Computed values

formula; space group; functional; result
BaFeCr₂O₈; C2/m, #12; r²SCAN+U; "avg. Bader charge (Ba) 1.70 e; avg. Bader charge (Fe) 1.69 e; avg. Bader charge (Cr) 2.19 e; avg. Bader charge (O) -0.97 e"
Zr₄AlSn; I422, #97; r2SCAN; "avg. Bader charge (Zr) 0.74 e; avg. Bader charge (Al) -0.93 e; avg. Bader charge (Sn) -2.03 e"
C₁₆H₁₈BrNO₂; P2₁, #4; r²SCAN+rVV10; "avg. Bader charge (C) 0.10 e; avg. Bader charge (H) 0.13 e; avg. Bader charge (O) -1.29 e; avg. Bader charge (N) -1.19 e; avg. Bader charge (Br) -0.10 e"
CaPdAu5; I-4m2; r2SCAN; "avg. Bader charge (Ca) 1.50 e; avg. Bader charge (Pd) -0.01 e; avg. Bader charge (Au) -0.30 e"
Bi4SiTe7; P-3m1; r²SCAN+rVV10; "avg. Bader charge (Bi) 0.75 e; avg. Bader charge (Si) 0.47 e; avg. Bader charge (Te) -0.50 e"
ZrGaAl; P6̄m2, #187; r2SCAN; "avg. Bader charge (Zr) 1.30 e; avg. Bader charge (Ga) -2.23 e; avg. Bader charge (Al) 0.93 e"
BaCaCuGa; R3m, #160; r²SCAN+rVV10; "avg. Bader charge (Ba) 0.91 e; avg. Bader charge (Ca) 1.04 e; avg. Bader charge (Cu) -0.86 e; avg. Bader charge (Ga) -1.09 e"
Y₆GeP₂Se₃; C2/m, #12; r2SCAN; "avg. Bader charge (Y) 1.78 e; avg. Bader charge (Ge) -2.12 e; avg. Bader charge (P) -2.03 e; avg. Bader charge (Se) -1.51 e"
NbCoNiB2; I-4m2; r2SCAN; "avg. Bader charge (Nb) 1.59 e; avg. Bader charge (Co) -0.13 e; avg. Bader charge (Ni) -0.19 e; avg. Bader charge (B) -0.63 e"
nickel(II) metavanadate (NiV₂O₆); C2/c, #15; r²SCAN+U; "avg. Bader charge (Ni) 1.44 e; avg. Bader charge (V) 2.32 e; avg. Bader charge (O) -1.01 e"
Zr₂NiRuBi₂; I4̄2d, #122; r2SCAN; "avg. Bader charge (Zr) 1.52 e; avg. Bader charge (Ni) -0.88 e; avg. Bader charge (Ru) -1.27 e; avg. Bader charge (Bi) -0.45 e"
DyPt₄In₄; P6₃/mmc, #194; r2SCAN; "avg. Bader charge (Dy) 1.74 e; avg. Bader charge (Pt) -1.14 e; avg. Bader charge (In) 0.71 e"